P substituting for Hf at the 180° domain wall on (010) in ferroelectric orthorhombic (Pca2_1) Hf$_{0.5}$Zr$_{0.5}$O$_2$ (Pbca-like wall with tetragonal mode reversed and polar layers in registry, layered cation order along c, q = +1, defect at (0, 0, 0) in the nonpolar parent cell, one defect per 53 Å² of wall) was studied in HSE06 on r2SCAN+rVV10 geometries (remark: not checked against measurements; the defect partly reverses its neighbours; uncorrected for its images' field, which can attract the wall), where its binding energy to the wall (positive if they attract) equals -0.039 eV and its size of its energy difference between the two domains equals 0.001 eV.

Gd_Hf–V_O pair at the 180° (100) DW in polar o-phase Hf$_{0.5}$Zr$_{0.5}$O$_2$ (Pca2_1) (tetragonal mode changes sign, polar-layer registry maintained, [001] cation ordering in alternating layers, defect charge +1, coordinates (0, 0, 0) and (0.25, -0.25, 0.25) referred to the paraelectric parent cell, 3-fold coordinated oxygen position, one complex in 51 Å² of wall) was studied in HSE06 on r2SCAN+rVV10 geometries (remark: not checked against measurements; the wall slides freely from some places; uncorrected for its images' field, which can attract the wall), where its binding energy to the wall (positive if they attract) equals 1.453 eV.

the Mn_Ti–V_O defect complex at the 180° (100) domain wall in tetragonal BaTiO$_3$ (with the a and b lattice parameters set to those of SrTiO$_3$, net charge 0, defect at (0.5, 0.5, 0.5) and (0.5, 0.5, 0) in non-polar parent-cell coordinates, 65 Å² wall area per defect) was studied in r2SCAN on r2SCAN+rVV10 geometries (remark: not checked against measurements; one structure has almost no gap; the defect partly reverses its neighbours), where its binding energy to the wall (positive if they attract) equals 0.053 eV and its size of its energy difference between the two domains equals 0.001 eV.